Simulation summary

With MACE-MPA-0 (machine-learned potential), we obtain for YBiAl$_{2}$O$_{6}$ (#164) an elastic stiffness c44 of 119.1 GPa, a ν$_{VRH}$ of 0.325, a polycrystalline longitudinal sound velocity of 6.548 km s⁻¹, a transverse elastic wave velocity in the polycrystal of 3.333 km s⁻¹ and a θ$_{D}$ from elastic constants of 477.8 K. With MACE-MPA-0 (machine-learned potential), we obtain for Hf2VCo (P4/mmm) an elastic stiffness c44 of 52.51 GPa, a ν$_{VRH}$ of 0.298, a polycrystalline longitudinal sound velocity of 4.120 km s⁻¹, a transverse elastic wave velocity in the polycrystal of 2.212 km s⁻¹ and a θ$_{D}$ from elastic constants of 287.2 K. With PET-OMat-S (machine-learned potential), we obtain for RuCoAl$_{2}$ (#123) an elastic stiffness c44 of 120.9 GPa, a ν$_{VRH}$ of 0.262, a polycrystalline longitudinal sound velocity of 6.715 km s⁻¹, a transverse elastic wave velocity in the polycrystal of 3.813 km s⁻¹ and a θ$_{D}$ from elastic constants of 541.6 K. Calculations on Nb3Mo3CoAg (R3) with MACE-MPA-0 (machine-learned potential) yield an elastic stiffness c44 of 88.97 GPa, a ν$_{VRH}$ of 0.343, a polycrystalline longitudinal sound velocity of 5.368 km s⁻¹, a transverse elastic wave velocity in the polycrystal of 2.623 km s⁻¹ and a θ$_{D}$ from elastic constants of 347.1 K. With PET-OMAD-S (machine-learned potential), we obtain for Pb2CGe (P-4m2) an elastic stiffness c44 of 22.12 GPa, a ν$_{VRH}$ of 0.348, a polycrystalline longitudinal sound velocity of 3.140 km s⁻¹, a transverse elastic wave velocity in the polycrystal of 1.515 km s⁻¹ and a θ$_{D}$ from elastic constants of 174.8 K. Calculations on Ga$_{4}$InP$_{4}$As (#160) with PET-MAD-S 1.6 (machine-learned potential) yield an elastic stiffness c44 of 37.25 GPa, a ν$_{VRH}$ of 0.252, a Vickers hardness (empirical model) of 6.421 GPa, a polycrystalline longitudinal sound velocity of 5.335 km s⁻¹, a transverse elastic wave velocity in the polycrystal of 3.071 km s⁻¹ and a θ$_{D}$ from elastic constants of 363.3 K. With PET-OMat-S (machine-learned potential), we obtain for Rb$_{3}$ZnCl$_{5}$ (#140) an elastic stiffness c44 of 9.21 GPa. Calculations on Pd2Co3 (R-3m) with MEAM (force field) yield an elastic stiffness c44 of 112.8 GPa. With SevenNet-0 (machine-learned potential), we obtain for the indium gallium aluminum oxide InGaAl2O6 (R3, No. 146) an elastic stiffness c44 of 65.09 GPa, a ν$_{VRH}$ of 0.309, a polycrystalline longitudinal sound velocity of 7.294 km s⁻¹, a transverse elastic wave velocity in the polycrystal of 3.835 km s⁻¹ and a θ$_{D}$ from elastic constants of 590.2 K. With r2SCAN, we obtain for ordered CoSi$_{0.25}$Ge$_{0.75}$ (#146) an elastic stiffness c44 of 87.51 GPa, a ν$_{VRH}$ of 0.285, a polycrystalline longitudinal sound velocity of 6.066 km s⁻¹, a transverse elastic wave velocity in the polycrystal of 3.326 km s⁻¹ and a θ$_{D}$ from elastic constants of 487.3 K. Calculations on ordered AlSb$_{0.5}$As$_{0.5}$ (#115) with PET-OMat-S (machine-learned potential) yield an elastic stiffness c44 of 42.11 GPa, a ν$_{VRH}$ of 0.259, a Vickers hardness (empirical model) of 4.986 GPa, a polycrystalline longitudinal sound velocity of 5.109 km s⁻¹, a transverse elastic wave velocity in the polycrystal of 2.914 km s⁻¹ and a θ$_{D}$ from elastic constants of 322.4 K. Calculations on AuCuSn2 (P3m1) with PET-OMat-S (machine-learned potential) yield an elastic stiffness c44 of 28.91 GPa, a ν$_{VRH}$ of 0.351, a polycrystalline longitudinal sound velocity of 3.286 km s⁻¹, a transverse elastic wave velocity in the polycrystal of 1.573 km s⁻¹ and a θ$_{D}$ from elastic constants of 189.1 K.